[r2SCAN+rVV10] Cs5Cu3I2Cl6 in Cmcm: energy above hull = 0.0 meV/atom, cohesive energy = 3.29 eV/atom, density = 4.23 g/cm³, formation energy with spin-orbit coupling = -1.596 eV/atom